With r²SCAN+rVV10, we obtain for monoclinic (P21/c) ZrO2 with Ta on 3.12% of the cation sites and N on 1.56% of the anion sites (stress-free, one quasi-random Zr31TaO63N cell) an effective coordination number (ECN) of N of 3.6 and an average length of bonds to N of 2.127 angstrom.
With HSE06-D3(BJ)//r²SCAN+rVV10, we obtain for an inhibitor layer of butanethiol (bound by BuSH + OH* → C4H9S* + H2O) on amorphous InGaZnO4 with 6.9 OH/nm² (1.16 nm² surface unit cell) (remark: r2SCAN+rVV10 missed its lab check on layers' densities and losses; one patch of a glass that a learned potential made; the slab has a lower form) a ΔE per molecule added, θ = 5.2 → 6 nm⁻² of 0.29 eV.
Calculations on gaseous PdCp(allyl) (name: (allyl)(cyclopentadienyl)palladium) with r²SCAN-D4//ωB97X-D3(BJ) (remark: not checked against measurements) yield a vertical ionization energy of 6.97 eV, an adiabatic IP of 6.75 eV, an AEA (anion rearranges) of 0.50 eV and a VDE of the rearranged anion of 1.19 eV.
With ωB97X-D3(BJ), we obtain for the pre-reaction adduct for gas-phase formation of SiCl2(OCH3)(CH2CH2CH3) and SiCl(OSiH3)3 from SiCl3(CH2CH2CH3) and Si(OCH3)(OSiH3)3 (singlet; second reactant: a molecular model of a methoxy group; surface modeled: silica) a S − S(separated reactants) at 298 K and 1 bar of -202.8 J/(mol K) and a Hirshfeld group charge Q of the atoms originating from the first reactant of 0.09 e.